crystal	symmetry	functional	volume [A^3/atom]
KIrTe<sub>2</sub>	P-3m1	PET-OMAD-S (machine-learned potential)	27.7